First-principles data

Crystal; Case; Functional; Remark; Change in vacuum level on adsorption (after minus before) [eV]
hydroxylated monoclinic ZrO2(-111), with 4.5 bridging OH per nm²; adsorbed product of the step O-H* + Hf(NMe2)4 → O-Hf(NMe2)3* + HNMe2, coverage 0.75 per nm²; r²SCAN on r²SCAN+rVV10 geometries; the product may have lower forms; -0.23
low-cristobalite SiO2 (101) facet terminated by single silanols at 4.9/nm²; adsorbed product of the step O-HfCl3* + MeOH → O-HfCl2(OMe)* + HCl (earlier: HfCl4 binds at O-H and loses Cl as HCl), adsorbate coverage of 0.61 per nm²; r²SCAN on r²SCAN+rVV10 geometries; the product may have lower forms; 0.29
amorphous Al2O3 with 7.2 OH per nm²; intact adsorbed SiMeCl3, coverage 0.90 per nm²; r²SCAN on r²SCAN+rVV10 geometries; "one small patch, and a learned potential made the glass; the surface is metastable, as it has a lower form; at best metastable, as a reacted form is lower; a bond of the surface opens"; 0.45
Si(100)-(2×1), with one Cl on each dimer atom; reacted NF3 (split into N (on Si) and 3 × F (on Si)), coverage 0.85 per nm²; r²SCAN on r²SCAN+rVV10 geometries; other products may be lower; 0.09
HfO2(-111) (monoclinic, hydroxylated, 2.3 terminal OH nm⁻² + 2.3 bridging OH nm⁻²); adsorbed product of the step O-H* + Hf(OtBu)4 → O-Hf(OtBu)3* + tBuOH, adsorbate coverage of 0.76 per nm²; r²SCAN on r²SCAN+rVV10 geometries; the product may have lower forms; -0.96
pristine surface of amorphous InGaZnO4; intact adsorbed Ru(EtCp)2, adsorbate coverage of 0.86 per nm²; r²SCAN on r²SCAN+rVV10 geometries; "one small patch, and a learned potential made the glass; a bond of the surface opens"; -1.92
β-Si3N4 (0001) with surface densities of 6.0 nm⁻² for NH2 and 6.0 nm⁻² for NH; adsorbed product of the step N-H* + Ir(acac)3 → N-Ir(acac)2* + Hacac, adsorbate coverage of 0.67 per nm²; r²SCAN on r²SCAN+rVV10 geometries; the product may have lower forms; -0.35
pristine MgO (100) facet; intact adsorbed SiCl4, adsorbate coverage of 0.71 per nm²; r²SCAN on r²SCAN+rVV10 geometries; a bond of the surface opens; 0.88
pristine AlN (10-10) facet; intact adsorbed SiMe3Cl, adsorbate coverage of 1.08 per nm²; r²SCAN on r²SCAN+rVV10 geometries; at best metastable, as a reacted form is lower; -1.13